DFT results

1. SiH4* + I* → SiH3* + HI* on ScSi(010) (axes c < a < b) with mixed Sc/Si termination: optB88-vdW//rev-vdW-DF2 (remark: not checked against measurements) reaction energy (each species adsorbed separately) 2.20 eV
2. N_O in amorphous Ga-Zn oxide (Ga:Zn = 1:1), O site originally coordinated by two Ga at 1.86 and 1.87 Å and one Zn at 1.93 Å: HSE06 (relaxed in HSE06) (remark: a learned potential made the glass; not checked against measurements, and a related check on crystals missed; one site in one model) effective correlation energy U 0.78 eV
3. diffusion of Cl along the Σ11 (332)[1-10] symmetric tilt GB in fcc Cu: r2SCAN (remark: this method missed its lab check) migration barrier of the pair of substitutional Cl and a vacancy on Cu sites (along [1-10]) 0.72 eV, migration barrier of the pair of substitutional Cl and a vacancy on Cu sites (along [11-3]) 1.35 eV, migration barrier of the Cl interstitial or interstitialcy (along [1-10]) 0.36 eV, migration barrier of the Cl interstitial or interstitialcy (along [11-3]) 1.50 eV
4. cubic ordered In0.25Al0.75P (space group No. 215), Ge substituting for In (Ge_In), alloy with ordered site occupancies: HSE06 (remark: the host's gap may be too narrow; this method missed its lab check) transition level above valence band (+1/0) 2.15 eV, transition level below conduction band (+1/0) 0.26 eV
5. SbCl3(pyridine) → SbCl2(pyridine) + Cl• (gas phase), py: pyridine: ωB97M-V//ωB97X-D3(BJ) (remark: not checked against measurements) bond dissociation energy at 0 K 3.45 eV
6. SiH2Cl2 on AlN(10-10) with OH on all top Al sites and H on all top N sites, one per site, 1.08 intact molecules per nm²: RPBE-D3//r2SCAN+rVV10 (remark: not checked against measurements; the surface is metastable, as it has a lower form) adsorption energy (negative if bound) -0.33 eV
7. O-site N near the a-SiO2/a-InGaZnO4 interface, 3.0 Å deep in a-InGaZnO4, measured from interface 1: TASK (remark: one site in one model; a metastable level in HSE06; the glass itself may hold the carrier; includes a wider rearrangement of the stack; its depth differs with its charge; the same calculation in HSE06 missed its lab check) transition level above valence band of amorphous InGaZnO4 (+2/+1) 0.44 eV
8. cubic La2O3 (space group Ia-3), interstitial Cu: r2SCAN distance from the Cu atom to its nearest neighbour, O (charge +3) 1.90 Å, distance from the Cu atom to its nearest neighbour, O (charge +2) 1.87 Å, distance from the Cu atom to its nearest neighbour, O (charge +1) 1.94 Å
9. freestanding (110)-oriented tetragonal HfO2 (P42/nmc) thin film with a thickness of 2 cation layers, indices referred to a 3.6 × 3.6 × 5.2 Å cell, in-plane lattice parameters optimized, as-cut areas used, clean surfaces: one-shot HSE06 on r2SCAN+rVV10 orbitals and geometries (remark: not checked against measurements; the film left that phase as it relaxed, and what it became depends on the search; the k-mesh can miss a band edge) ionisation energy (mean of both faces) 9.54 eV, electron affinity (mean of both faces) 2.64 eV, calculated band gap (counting any surface states) 6.9 eV
10. cubic ordered In0.25Al0.75As (space group No. 215), B substituting for As (B_As), alloy with ordered site occupancies: HSE06 (remark: not converged with the cell's size) transition level above valence band (0/-1) 0.44 eV, transition level below conduction band (0/-1) 1.71 eV, transition level above valence band (-1/-2) 0.71 eV, transition level below conduction band (-1/-2) 1.44 eV
11. amorphous SiO2 surface with F at an areal density of 4.1 atoms/nm², Hf atom (bonded to 4 O, and to O of the surface) of intact adsorbed Hf(OMe)4, 0.69 nm⁻² coverage: PBEsol ΔSCF on r2SCAN+rVV10 geometries (remark: not checked against measurements; one small patch, and a learned potential made the glass; the surface is metastable, as it has a lower form; at best metastable, as a reacted form is lower; less sure for a transition metal in a compound) core-level Hf 4f7/2 binding-energy shift (relative to Hf bonded to 4 O in gaseous Hf(OMe)4) 0.94 eV
12. amorphous Ga2O3, Ga atom (with a share of the trapped electrons; neighbours O at 1.88, 1.88 and 1.97 Å; nearest metal Ga at 2.45 Å; 3.74 Å from the defect) at interstitial H (charge -1; as a hydroxyl; nearest metals Ga at 2.3 Å, Ga at 2.5 Å, Ga at 2.7 Å, Ga at 2.8 Å and Ga at 3.0 Å): r2SCAN (remark: such values missed their lab check; a learned potential made the glass; metals trap two of the electrons; includes a lasting rearrangement of the glass) quadrupole coupling C_Q of ⁷¹Ga 24.7 MHz, field-gradient asymmetry η 0.53
13. SiO2-capped Si0.75Ge0.25(001) pseudomorphically strained to silicon, Si atom (bonded to 3 O at 1.62 to 1.65 Å and 1 Si at 2.56 Å; 1.3 Å from the defect's centre; 1.7 Å into the amorphous SiO2 from the interface) at an O vacancy (charge 0; 2.2 Å into the amorphous SiO2 from the interface) in a stack: PBEsol ΔSCF on HSE06 geometries (remark: atoms' shifts narrowly missed their lab check; one small model of the interface; the alloy is an ordered stand-in; the frozen core made Si's shifts 12% too large in test molecules) core-level Si 2p binding-energy shift (relative to the same atom without the defect) -0.51 eV, initial-state part of the Si 2p shift (relative to the same atom without the defect) -0.02 eV, final-state (screening) part of the Si 2p shift (relative to the same atom without the defect) -0.49 eV
14. Si-O bond cleavage in Si(OH)F2-OH by HF2⁻ in aqueous solution, with 3 extra explicit water molecules and 1 M etchant, via an associative route: ωB97M-V/SMD//B3LYP-D4 (remark: this method missed its lab check) electronic energy of the third transition state relative to the separated reactants (Si-O breaks) -41.8 kJ/mol, electronic energy of the product complex relative to the separated reactants -96.6 kJ/mol
15. beryllium-doped ZnO, hexagonal BN-like polymorph with planarity enforced, 8.33% cation-site doping, on a wurtzite-phase (0001) template at 0% epitaxial strain, single quasirandom Zn44Be4O48 supercell: HSE06 on r2SCAN+rVV10 geometries (remark: not checked against measurements) highest filled level relative to the wurtzite film's (aligned at the anions) 0.19 eV, lowest empty level relative to the wurtzite film's (aligned at the anions) 0.38 eV
16. AlN in the flat-layer P6_3/mmc-type hexagonal structure (planarity imposed), with Be on 25% and Sn on 25% of cation sites, cell and ions relaxed to zero stress, single Al24Be12Sn12N48 SQS cell: r2SCAN (remark: not checked against measurements) lattice constant a 3.264 Å, lattice constant c 4.617 Å
17. NbN (space group P-6m2), Os migration by the interstitial mechanism: r2SCAN Bader charge of Os (in the lowest state) -0.40 e, magnetic moment of Os (in the lowest state) 0 μB, relaxation volume (in the lowest state) 25.3 Å³, shortest Os-N distance (in the lowest state) 1.90 Å, shortest Os-Nb distance (in the lowest state) 2.32 Å
18. GaAlAs2 (P-4m2) with S on 6.25% of the As sites (1.4×10²¹ cm⁻³), ordered alloy, periodic array of neutral dopants, at the undoped r2SCAN lattice, no spin-orbit coupling: TASK on r2SCAN geometries (remark: not checked against measurements) dopant scattering potential for electrons (rms matrix element times cell volume, between states 1.11 Å⁻¹ apart and 0.00 eV from the band edge) 52 eV Å³
19. bare Ni(111) surface, ordered monolayer of the sulfonic acid C8H18O3S (R-SO3H → RSO3* + ½ H2, R = octyl), 1-molecule cell, 3.21 molecules/nm²: optB88-vdW on rev-vdW-DF2 geometries (remark: not checked against measurements; uncertain by about 0.2 μB) change in the ferromagnetic slab's spin moment on coating 0.2 μB per molecule
20. 4H-silicon carbide, B substituting for Si next to vanadium substituting for Si, 4H polytype, charge 0, on the Si site with 4 C at 1.89 to 1.90 Å and the Si site with 4 C at 1.88 to 1.89 Å, atom: V with 4 C at 1.90 to 1.96 Å, part of the defect: r2SCAN ΔSCF (remark: such values missed their lab check, which had only other elements) core-level V 2p binding-energy shift (relative to vanadium (V, which isn't a vacancy) on Si's site at charge +1) -0.46 eV, initial-state part of the V 2p shift (relative to vanadium (V, which isn't a vacancy) on Si's site at charge +1) -0.44 eV, final-state (screening) part of the V 2p shift (relative to vanadium (V, which isn't a vacancy) on Si's site at charge +1) -0.02 eV
21. β-Si3N4 (space group P63/m), Ge on Si's site next to Hf on Si's site, charge -1, spin 1/2, about C1 symmetry, nucleus: N with 3 Si at 1.72 to 1.76 Å, 3.18 Å from the atom with the most spin: HSE06 (remark: this charge is never the stable one) net p spin on the atom (in its PAW sphere) 0.020 electrons
22. tetragonal niobium phosphide (space group No. 109), freestanding 0.66-nm-thick (112)-oriented thin film, non-symmetric slab, 6 layers of atoms, niobium-terminated upper face decorated with ordered nitrogen adatoms at an areal density of 3.4 nm⁻²: RPBE on rescaled r2SCAN geometries (remark: functionals differ widely on its moments) largest atomic magnetic moment 0.00 μB
23. B-doped Si3Ge (P-4m2, 0.521% of Si sites substituted, 1.9×10²⁰ cm⁻³), ordered alloy, periodic neutral doping, site next to 4 Si atoms, host r2SCAN lattice (no dopant-induced strain), site symmetry -42m, without spin-orbit coupling: r2SCAN (remark: not checked against measurements; another form is close in energy, and other methods may prefer it) dopant scattering potential for holes (rms matrix element times cell volume, between states 0.40 Å⁻¹ apart and 0.08 eV from the band edge) 90 eV Å³
24. the aqueous cleavage of the W-O bond of WO2(OH)-OWO2OH (a cluster model of WO3) by water, no further explicit waters, etchant at 1 mol/L, hydrolysis: PBE0-D3(BJ)/SMD//B3LYP-D4 (remark: this method missed its lab check; the metal has fewer neighbors than in many solids, so may react far more easily than its film; the metal may hold too few waters; ωB97M-V's barriers on metals are below measured ones; forms with a further bridge, which can be much lower, were left out) Gibbs energy barrier at 25 °C (largest rise from the reactants or any minimum reached first) 25.8 kJ/mol, log10 of the Eyring rate per bond in s⁻¹ (25 °C, in pure water) 8.3